| Formula | Symmetry | Case | Method | Work function [eV] |
|---|---|---|---|---|
| (11$\bar{2}$0)-oriented rhombohedral Ba$_{2}$PdGe surface | R3m, #160 | 6.7 Å thick film | GGA-PBEsol | 2.76 |
| ZrNbAlC | P-6m2 | (11-20) surface, 6.3 Å film | r²SCAN | 3.10 |
| (100)-oriented tetragonal Ti$_{4}$Co surface | I4/m, #87 | 3.5 Å thick film | BLYP | 3.34 |
| (100)-oriented monoclinic SrAgVTe$_{3}$ surface | P2$_{1}$/m, #11 | 7.6 Å thick film | PBEsol+SOC | 4.51 |